Computed values

Q: What does r2SCAN+rVV10 give for Pd_Si in B20 NiSi (#198) (substituted fraction x = 1/16)?
A: The substitution energy E_sub is -1.62 eV.

Task: estimate the DFT (LDA) result for the (110) ScZrZn2 surface (#225) (film 11.6 angstroms in thickness).
Answer: workfunction 4.13 eV